amorphous InGaZnO_x (In/Ga/Zn molar ratio 1/1/2), Zn atom (neighbours O at 1.83, 1.90 and 1.92 Å; nearest metal Zn at 2.84 Å; 2.75 Å from the defect) at an O vacancy (charge +2; the missing O was bonded to 2 In and 2 Zn; nearest metals Zn at 1.8 Å, In at 2.3 Å, In at 2.3 Å, Zn at 2.8 Å and Ga at 3.3 Å) by r2SCAN ΔSCF (remark: not checked against measurements; a learned potential made the glass; without the cell's charged background, about 0.2 eV higher per unit of positive charge) → E_B(Zn 2p) − ⟨E_B(Zn 2p, defect-free film)⟩ 0.75 eV
Ta2AlC (P6_3/mmc, hexagonal), Cd hopping between interstitial positions by DFT (r2SCAN) → local magnetic moment on Cd in the transition state 0 Bohr magnetons, transition-state relaxation volume 17.2 Å3, minimum Cd-Al distance at the transition state 2.41 Å, minimum Cd-Ta distance at the transition state 2.83 Å
single H atom on freestanding 1L h-BN with one V_N defect, relaxed defect with distinct sides, one designated upper by RPBE-D3(0) on r2SCAN+rVV10 geometries (remark: r2SCAN+rVV10 missed the one such barrier measured; partly strain, at r2SCAN+rVV10's lattice constant) → energy at the permeation saddle point (free-atom limit taken as zero) -2.00 eV, E_TS for penetration relative to ½ H2 0.28 eV, TS energy for passing through the layer relative to the pristine-layer adatom -1.95 eV
NbC (Fm-3m, cubic), fully relaxed (110)[1-10] shear deformation by DFT (r2SCAN) (remark: not checked against measurements; in r2SCAN an instability sets in before the peak) → engineering shear strain γ_m corresponding to the stress maximum 21 %
amorphous Ga2O3, O atom (neighbours Ga at 1.82 Å (which has 4 O), Ga at 1.94 Å (5 O), Ga at 1.98 Å (6 O); 2.28 Å from the defect) at an O vacancy (charge +2; the missing O was bonded to 3 Ga; nearest metals Ga at 2.1 Å, Ga at 2.1 Å, Ga at 2.2 Å, Ga at 3.1 Å and Ga at 3.1 Å) by LAK with a full core hole on r2SCAN geometries (remark: such values missed their lab check; a learned potential made the glass) → defect-induced shift of the same atom's O K-edge onset -0.19 eV, defect-induced shift of the same atom's O K-edge absorption centroid -0.26 eV
amorphous Ga-Zn oxide (Ga:Zn = 1:1), Zn atom (neighbours O at 1.95, 1.98, 1.98 and 2.13 Å; nearest metal Zn at 2.66 Å; 4.02 Å from the defect) at an O vacancy holding one H (charge 0; as H on metal; the missing O was bonded to 1 Ga and 3 Zn; nearest metals Zn at 1.9 Å, Zn at 2.1 Å, Ga at 2.1 Å, Zn at 3.0 Å and Ga at 3.3 Å) by LAK on r2SCAN geometries (remark: not checked against measurements; a learned potential made the glass; the structure isn't a minimum in HSE06; it may ionize in a larger cell; the isotropic part lacks core polarization; this form is never the stable one in HSE06) → isotropic value of the ⁶⁷Zn hyperfine A tensor 73.8 MHz, principal value of A(⁶⁷Zn) with the smallest magnitude 70.0 MHz, intermediate-magnitude principal value of the ⁶⁷Zn hyperfine tensor 71.6 MHz, largest-magnitude principal value of the ⁶⁷Zn hyperfine tensor 79.8 MHz
β-Si3N4(0001) with 6.0 NH2 and 6.0 NH per nm², band of the antisymmetric N-H stretch of weakly hydrogen-bonded NH2 bonded to Hf and Si (the higher in wavenumber of 2 such; one mode per cell) at the reacting site before the step N-HfCl(NH2)2* + NH3 → N-Hf(NH2)3* + HCl (earlier: HfCl4 binds at N-H and loses Cl as HCl, then NH3 replaces the grafted group's Cl with NH2, releasing HCl (twice)), 1.5 nm² cell by r2SCAN+rVV10 (remark: not checked against measurements) → surface-normal component of the infrared intensity per cell 6.0 km/mol
GaN, Mg at the Ga position adjacent to Zn at the Ga position, spin magnetic moments of 2 and 1 μB in charge states 0 and -1, respectively by DFT (r2SCAN) (remark: depends on the cell's size; such barriers missed their lab check, and real ones can be far lower) → classical hole-capture energy barrier from the crossing of the configuration-coordinate curves, initial charge -1 0.00 eV, activation barrier for capture of a hole at charge -1, Marcus model 0.00 eV
non-crystalline Ta2O5 carrying 4.7 OH per nm² of surface, surface O atom (bonded to H and Ta, and to Zr of the adsorbate; donating an H bond to O; 1.1 Å below the adsorbate-free surface's top heavy atom) beside the adsorbed product of the step O-Zr(NMe2)3* + H2O → O-Zr(NMe2)2(OH)* + HNMe2 (earlier: Zr(NMe2)4 binds at O-H and loses NMe2 as HNMe2), θ = 0.79 nm⁻² by r2SCAN+rVV10 (remark: one small patch, and a learned potential made the glass; the surface is metastable, as it has a lower form; one NMe2 had taken a further hydrogen beforehand, which the equation doesn't show; the product may have lower forms) → bonded O–H distance 0.98 Å, bonded O–Ta distance 2.13 Å, length of the O-Zr bond to the adsorbed species 2.18 Å, H···O hydrogen-bond length (as donor) 2.01 Å
wurtzite ZnO, clean (10-10) surface, ordered monolayer of the sulfonic acid C4H10O3S (R-SO3H → RSO3* + H*, R = butyl, H* on a surface anion), coverage 2.39 molecules nm⁻², 2 per surface cell by rev-vdW-DF2 (remark: this kind of calculation missed its lab check; such changes were mostly too negative) → vacuum level shift ΔE_vac on coating, excluding band bending 0.15 eV
ordered Hf0.5Zr0.5O2 (Pc, monoclinic), oxygen–zirconium divacancy, O site, CN = 2 Hf + 1 Zr, ⟨d⟩ = 2.11 Å, M = 1 μB (q = +1) and 0 μB (q = 0), metastable geometry for q = 0 by DFT (r2SCAN) → mass-weighted structural difference ΔQ = (Σ m_i ΔR_i²)^½ between charge states +1 and 0 2.78 amu^½ Å, max. atomic displacement, +1/0 0.27 Å
ordered AlSb0.125As0.875 (F-43m, cubic), Mn at the Al position, ordered alloy, 16e site, 3 As + 1 Sb neighbours at a mean 2.49 Å by hybrid DFT (HSE06) (remark: this method missed its lab check on levels) → zero-phonon transition energy for electron capture by the q = 0 defect 1.05 eV, Franck–Condon shift for electron capture at charge 0 0.14 eV, average phonon energy for electron capture in charge state 0 37 meV, Huang–Rhys factor (lower bound) for electron capture in the 0 charge state 3.8, classical activation energy for non-radiative electron capture by a centre of charge 0 1.49 eV, peak emission energy E_em for electron capture at charge 0 (if radiative) 0.91 eV
bare (111)-oriented rhodium surface, ordered monolayer of the phosphonic acid C4H11O3P (R-PO(OH)2 → RPO3H* + ½ H2, R = butyl), coverage 4.02 molecules nm⁻², 1 per surface cell by r2SCAN+rVV10 on rev-vdW-DF2 geometries (remark: this kind of calculation missed its lab check; such changes were mostly too negative) → change in work function after coating (Δφ) -1.58 eV
the reaction Al(acac)Cl* → Al(acac)* + Cl* on Al-terminated Ni2Al3(10-11), acac: acetylacetonate by rev-vdW-DF2 (remark: the saddle has no imaginary mode on a rigid slab) → breaking Al-Cl bond distance at the TS 2.56 Å, net Bader charge on the adsorbate in the activated complex -2.17 e, E_ZPE(TS) − E_ZPE(IS) -0.03 eV
gaseous LaH(NMe2)2, name: bis(dimethylamido)hydridolanthanum by G0W0@ωB97X-D3(BJ)//ωB97X-D3(BJ) (remark: not checked against measurements) → electron binding energy of occupied level 13, numbered downward from the highest with degenerate levels taken together 24.9 eV, electron binding energy of occupied level 14, numbered downward from the highest with degenerate levels taken together 27.0 eV
gaseous Mg(NMe2)2, name: bis(dimethylamido)magnesium by binary-encounter-Bethe (BEB) theory on Hartree-Fock orbitals with an ωB97M-V threshold (remark: this method missed its lab check) → peak total electron-impact ionisation cross-section 19.4 Å²
amorphous Ga-Zn oxide (Ga:Zn = 2:1), O atom (bonded to 2 Ga and 2 Zn; 2.68 Å from the defect) at interstitial H (charge -1; as H on metal; nearest metals Ga at 1.7 Å, Zn at 1.8 Å, Ga at 2.2 Å, Zn at 3.0 Å and Ga at 3.1 Å) by DFT (r2SCAN) (remark: not checked against measurements; a learned potential made the glass; usually not the lowest form at this charge; without the cell's charged background, about 0.2 eV higher per unit of positive charge; with the core hole its sign may differ) → initial-state O 1s binding energy relative to the average for oxygen in the defect-free film -0.19 eV, defect-induced initial-state shift in the O 1s binding energy of the same atom -0.11 eV
amorphous SiO2 with 1.4 free OH per nm², one impact of a neutral 5 eV Cl atom, incident along the normal, on a line that passes 0.34 Å from O 0.6 Å below the top and 1.46 Å from Si 1.2 Å below the top, slab at 0 K by r2SCAN molecular dynamics (remark: one trajectory, not a mean; a learned potential made the glass) → maximum depth d_max of Cl below the topmost host atom (negative above it) 0.01 Å, distance of closest approach between the projectile and any H atom 1.95 Å, distance of closest approach between the projectile and any O atom 1.82 Å, distance of closest approach between the projectile and any Si atom 1.92 Å
an SnS-type monolayer of SiGeS2 (Si and S above, Ge and S below), uniform polarization reversal at fixed lattice by DFT-PBEsol (remark: not checked against measurements; the gap closes away from the polar form, so it's sensitive to the k-mesh) → polarization switching barrier 547.35 meV per 4-atom cell
oxygen interstitial close to the amorphous HfO2/amorphous InGaZnO4 interface, 3.2 Å into the amorphous HfO2 from interface 2, bonded to 1 Hf + 1 O at charge +2, bonded to 1 Ga + 2 In + 1 Zn at charge -2 by HISS (remark: one site in one model; a metastable level in HSE06; not converged with the cell's size; its depth differs with its charge; the same calculation in HSE06 missed its lab check) → thermodynamic charge-state transition energy (+2/+1) measured from the valence band top of amorphous InGaZnO4 2.13 eV
substitutional Zn on the Ru site in amorphous Ru50Ta50, site-averaged by PBEsol on r2SCAN geometries (remark: not checked against measurements; a learned potential made the glass; only 2 sites gave a value) → substitutional energy with respect to bulk zinc and bulk ruthenium 0.14 eV
bare Al(111), ordered monolayer of the thiol C11H24S (R-SH → RS* + ½ H2, R = undecyl), 4.84 molecules per nm², 1 per cell by BEEF-vdW on rev-vdW-DF2 geometries (remark: not checked against measurements; a thicker slab binds a little more weakly) → monolayer formation energy per molecule from the uncoated substrate and the vapor (negative values favorable) -1.55 eV
amorphous InGaZnO4 surface carrying 6.9 × 10¹⁴ OH/cm², band of the Si-C stretch of CH3 bonded to Si (mixed with the rock of CH3 bonded to Si; 2 modes per cell) at the reacting site after the step O-H* + O-SiMe2(NMe2)* → (O)2SiMe2* + HNMe2 (earlier: SiMe2(NMe2)2 binds at O-H and loses NMe2 as HNMe2), simulation cell of 1.2 nm² by rev-vdW-DF2 (remark: not checked against measurements; one small patch, and a learned potential made the glass; the product may have lower forms) → surface-normal component of the infrared intensity per cell 3.5 km/mol
amorphous ternary oxide containing gallium and zinc in a mole ratio of 1 to 2, Zn atom (bonded to 4 O; 2.94 Å from the defect) at an O vacancy with one H 3.9 Å away (charge -1; as H on metal; the missing O was bonded to 1 Ga and 3 Zn; the metals nearest to the vacant site are Zn at 1.5 Å, Zn at 1.6 Å, Zn at 1.8 Å, Zn at 2.0 Å and Zn at 3.3 Å) by LAK on r2SCAN geometries (remark: such values missed their lab check; a learned potential made the glass; metals trap two of the electrons, and in HSE06 such forms are almost never as stable as charge +1) → electric quadrupole interaction constant C_Q(⁶⁷Zn) 27.4 MHz